## the reaction RhCl(CO)2* + Al* → Rh(CO)2* + AlCl* on Rh(211) precovered with 5.6 Al per nm², 1.07 nm² cell
RPBE//rev-vdW-DF2 results
remark: a ligand is bound by another atom than usual; an adsorbed state may be short-lived; it may split as it lands
activation energy Ea (reference: reactants adsorbed separately): 0.20 eV

## surface reaction NH3* + O* ⟶ NH2* + OH* on the Si/Ti-terminated Ti5Si3(0001) slab
RPBE//rev-vdW-DF2 results
remark: the program warned about an electronic state; an adsorbed atom has sunk below the surface
activation energy Ea (reference: reactants adsorbed separately): 1.59 eV

## ZrCpCl3_ads + AlI2_ads → ZrCpCl2_ads + AlClI2_ads on Al-terminated D0_23-ZrAl3(110)
optB88-vdW//rev-vdW-DF2 results
remark: the same calculation in rev-vdW-DF2 missed its lab check
activation energy Ea (reference: reactants adsorbed separately): 0.23 eV

## reaction Hf(CH3O)(MeCp)2(CH3)* + H* → Hf(CH3O)(MeCp)2* + CH4* on Si-terminated HfSi(210) (axes b < c < a)
RPBE//rev-vdW-DF2 results
activation energy Ea (reference: reactants adsorbed separately): 1.44 eV

## CHCHCCHCCH* + O* -> CHCHCCHCC* + OH* on Ir (100)
optB88-vdW//rev-vdW-DF2 results
remark: the same calculation in rev-vdW-DF2 missed its lab check
activation energy Ea (reference: reactants adsorbed separately): 1.17 eV

## surface reaction Ru(C2H5)Cl(CO)3* + H* ⟶ RuCl(CO)3* + C2H6* on the Al/Ru-terminated RuAl(110) slab
optB88-vdW//rev-vdW-DF2 results
remark: the same calculation in rev-vdW-DF2 missed its lab check; a ligand is bound by another atom than usual
activation energy Ea (reference: reactants adsorbed separately): 2.02 eV

## the reaction Mo(CH2CHCH2)Cp(CO)2* + H* → Mo(CH2CHCH2)(CO)2* + CpH* on Mo(321)
RPBE//rev-vdW-DF2 results
remark: an adsorbate's ring lies on the surface, and has nearly left its metal; the barrier may be far too high, as the path may not begin at the reactant's lowest pose; only an estimate, as no saddle converged
activation energy Ea (reference: reactants adsorbed separately): 1.24 eV

## BH3* + F* -> BH2* + HF* on Pt (111)
optB88-vdW//rev-vdW-DF2 results
remark: the same calculation in rev-vdW-DF2 missed its lab check; only an estimate, as no saddle converged; the top lies below the separated reactants or products
activation energy Ea (reference: reactants adsorbed separately): -0.18 eV

## the reaction Al(CH3CH(CH2)CH3)3Cl* + Ni(tmeda)Cl* → Ni(CH3CH(CH2)CH3)(tmeda)Cl* + Al(CH3CH(CH2)CH3)2Cl* on Al-terminated Ni2Al3(10-11), tmeda: tetramethylethylenediamine
r2SCAN+rVV10//rev-vdW-DF2 results
remark: the same calculation in rev-vdW-DF2 missed its lab check; only an estimate, as no saddle converged; further bonds break past the saddle
activation energy Ea (reference: reactants adsorbed separately): 2.57 eV

## reaction WO2Cl2* + Si* → WO2Cl* + SiCl* on Si-terminated tetragonal WSi2(112) precovered with 12.9 O per nm², simulation cell of 1.24 nm² in the surface plane
rev-vdW-DF2 results
remark: this method missed its lab check on clean surfaces' barriers; the surface itself rearranges; an adsorbed state may be short-lived; it may split as it lands; the layer rearranges into a higher form than its reference, and a lower one may exist; the barrier may be far too high, as the path may not begin at the reactant's lowest pose; may include a further rebuilding of the surface; only an estimate, as no saddle converged
activation energy Ea (reference: reactants adsorbed separately): 3.56 eV

## reaction H2* + Cl* → HCl* + H* on Al-terminated Al3Ti(110) precovered with 11.4 Cl per nm², simulation cell of 1.4 nm² in the surface plane
RPBE//rev-vdW-DF2 results
remark: the surface itself rearranges; an adsorbed state may be short-lived; the layer rearranges into a lower form than its reference; the layer has a lower arrangement that the search missed; the barrier may be far too high, as the path may not begin at the reactant's lowest pose; the layer rearranges into a higher form than its reference, and a lower one may exist; may include a further rebuilding of the surface; a lower path, on which other bonds change too, may exist; a lower path may have been missed
activation energy Ea (reference: reactants adsorbed separately): 2.82 eV

## reaction SiBr* + H* → HBr* + Si* on Si-terminated ZrSi2(021) (axes c < a < b)
RPBE//rev-vdW-DF2 results
remark: only an estimate, as no saddle converged
activation energy Ea (reference: reactants adsorbed separately): 1.75 eV